DFT results

reaction MoH2Cp2* + H* → MoH2(Cp)* + CpH* on Mo(110) | rev-vdW-DF2 (remark: this method puts whole depositions too far uphill; an adsorbate's ring lies on the surface, and has nearly left its metal) | reaction energy for separately adsorbed reactants and products 0.37 eV
the reaction Al(Me-amd)Cl* → Al(Me-amd)* + Cl* on Al/Cu-terminated θ-CuAl2(101), Me-amd: N,N'-dimethylacetamidinate | RPBE//rev-vdW-DF2 (remark: this method puts whole depositions too far uphill) | reaction energy for separately adsorbed reactants and products 0.09 eV